K2ScSbTe3S (Pm) | PBEsol | volume per atom 31 Å³/atom
Cd3In3P3SeS2 (Cm) | rev-vdW-DF2 | hole effective mass (harmonic mean over directions) 0.106 mₑ | mixing enthalpy with respect to R3m CdInPS and R3m CdInPSe 0.111 meV/atom
LiZnSBr (P3m1) | LDA | elastic stiffness coefficient c33 68.81 GPa | elastic stiffness coefficient c44 10.43 GPa | Poisson's ratio ν_H in the Hill approximation 0.347 | polycrystalline longitudinal sound velocity 4.387 km s⁻¹ | transverse elastic wave velocity in the polycrystal 2.121 km s⁻¹ | Debye temperature derived from elastic moduli 258.1 K
CsK2P (Fm-3m) | LDA (remark: without LO-TO splitting) | highest Γ-point phonon frequency 135 1/cm
Sr2HfS4 (Pbam), uniaxially strained by +0.5% along [010] | PBEsol | volume per atom 24 Å³/atom
CdSnS2 (C2/m), in the unit cell of PbSnS2 | PBEsol (remark: without LO-TO splitting) | highest Γ-point phonon frequency 212 1/cm
Sr2Ca4TeSe4S (C2) | r2SCAN | static dielectric constant κ 12
TaMoW8 (P-1) | r2SCAN | volume per atom 16 Å³/atom
In3Al3PAs5 (P3m1) | MACE-MPA-0 (machine-learned potential) (remark: without LO-TO splitting) | highest Γ-point phonon frequency 406 1/cm
Ti2PdN (R-3m) | r2SCAN | volume per atom 13 Å³/atom
Mg2HfO4 (C2/m), biaxial ε_∥ = -2.25%, (100) plane | HSE06 | theoretical energy band gap 5.7 eV
CaHfAu2 (P4/mmm) | PBEsol | theoretical energy band gap 0.0 eV
Ga3Al2N4Sb (R3m) | HSE06 | volume per atom 14 Å³/atom
C15 MgZn2 | LDA | density of states within about 0.2 eV of the Fermi energy 0.238 states/eV per atom
ZrCoAl5 (P4/mmm) | PBEsol | density of states within about 0.2 eV of the Fermi energy 0.339 states/eV per atom | shear modulus (VRH average) 82.39 GPa | VRH Young's modulus 200.9 GPa | elastic stiffness coefficient c11 241.2 GPa | elastic stiffness coefficient c12 52.32 GPa | elastic stiffness coefficient c13 58.94 GPa
BaAuO4 (P-1) | LAK (remark: doubtful: it includes the strain energy of another functional's geometry) | ΔE_f -1.2 eV atom⁻¹